First-principles data

rhombohedral NaYF4 (R-3m) | DFT (LDA) | volume per atom 12.9 Å³/atom
tetragonal CdZn2S2Se (I-4m2) | DFT-PBEsol | a-axis length 3.951 angstrom | c-axis length 16.95 angstrom | volumetric mass density 4.849 g/cc | ⟨d_NN⟩ 2.387 angstrom | distance from zinc to the closest atom in its first coordination shell 2.344 angstrom | longest Zn–X distance (X = first-shell neighbor) 2.434 angstrom
tetragonal Ba2TiNbO6 (P4/mmm), under biaxial strain of +1% in the (001) plane | DFT-PBE | density of states within about 0.2 eV of the Fermi energy 0.221 states/eV per atom | energy relative to the unstrained structure 2.608 meV per atom | average in-plane stress (tensile positive) 3.206 GPa
orthorhombic ordered PbZr0.5Ti0.5O3 (Pmm2), under biaxial strain of -0.5% in the (001) plane | DFT (r2SCAN) | volume per atom 13.8 Å³/atom
hexagonal ReSTe (P6_3mc) | optB88-vdW | density of states within about 0.2 eV of the Fermi energy 0.784 states/eV per atom
CuInSe2 (R3m), +2% uniaxial strain along [11-20] | DFT-PBEsol | a-axis length 4.063 angstrom | c-axis length 19.93 angstrom | volumetric mass density 5.791 g/cc | ⟨d_NN⟩ 2.453 angstrom | distance from copper to the closest atom in its first coordination shell 2.396 angstrom | longest Cu–X distance (X = first-shell neighbor) 2.484 angstrom; vs observed: unstrained CuInSe2 (chalcopyrite, I-42d): density = 5.77 g/cm³
rhombohedral ordered ZnS0.75Se0.25 (R3m) | PBE+SOC | CBM effective mass 0.15 m_0
ordered Hf0.5Zr0.5SnTe4, atomically thin sheet, -1.5% in-plane biaxial strain | DFT-PBEsol | work function φ 4.90 eV
hexagonal ordered ScIn0.5Ga0.5O3 (P-6m2) | DFT-PBE | CBM effective mass 0.41 m_0
t-ZrO2 | DFT (r2SCAN) | theoretical bandgap 4.55 eV; vs observed: band gap = 5.8 eV (tetragonal)
cubic CdAu2Sn (F-43m) | DFT-PBE | volume per atom 21.3 Å³/atom
monoclinic PtV2P2Br2 (C2/m), ε_[100] = +1%, uniaxial | DFT-PBE | longest V–X distance (X = first-shell neighbor) 2.376 angstrom | average strain perpendicular to the loading direction -0.364 %
orthorhombic Cd3SeTe2 (Imm2), under biaxial strain of +0.75% in the (010) plane | bond-order (force field) | volume per atom 32.0 Å³/atom
GaTe, atomically thin sheet, uniaxial strain ε_yy = +3%, y in-plane and ⊥ shortest lattice vector | DFT (r2SCAN) (remark: without LO-TO splitting) | highest Γ-point phonon frequency 287 cm⁻¹
HfMoSe2Te2 (P2/m) | rev-vdW-DF2 | volumetric mass density 7.785 g/cc | ⟨d_NN⟩ 2.660 angstrom | a-axis length 6.203 angstrom | unit-cell edge length b 3.584 angstrom | c-axis length 6.600 angstrom | ∠(a, c) of the conventional cell 91.98 °
cubic CuWO3 (Pm-3m) | PET-OMat-S (machine-learned potential) | lowest zone-centre optic mode frequency (negative when imaginary) -83.39 cm⁻¹
hexagonal ordered Ni2Si0.25Ge0.75 (P-6m2), under 4 GPa | DFT-PBE | density of states within about 0.4 eV of the Fermi energy 0.548 states/eV per atom
monoclinic Bi4Sb2Te9 (C2/m), ε_[010] = -4.5%, uniaxial | PBE+D3(BJ) | longest Te–X distance (X = first-shell neighbor) 3.228 angstrom | average strain perpendicular to the loading direction 1.475 %
HfTi3O8 (Cmmm), +0.75% biaxial strain in the (010) plane | GLLB-SC | theoretical bandgap 3.94 eV
InS (P63/mmc), on the lattice of InSe | PBE+D3(BJ) | harmonic mean of the directional hole effective masses 0.265 m_0 | arithmetic mean of the Voigt and Reuss shear moduli 10.47 GPa | aggregate Young's modulus Y (VRH) 24.15 GPa | single-crystal elastic constant C11 56.29 GPa | single-crystal elastic constant C12 12.16 GPa
ordered GaTe0.5Se0.5, atomically thin sheet, uniaxial strain ε_xx = -1%, x ∥ shortest lattice vector | DFT-PBE | energy relative to the unstrained structure 0.638 meV per atom | uniaxial stress (tension positive) -0.591 N/m
orthorhombic Cd3SSeTe (Imm2) | PBE0@PBE | theoretical bandgap 1.80 eV
cubic GdLaNi4 (F-43m) | DFT-PBEsol | formation enthalpy -0.38 eV per atom
TaVN2 (P4/mmm), at 5 GPa | DFT-PBEsol | volume per atom 9.5 Å³/atom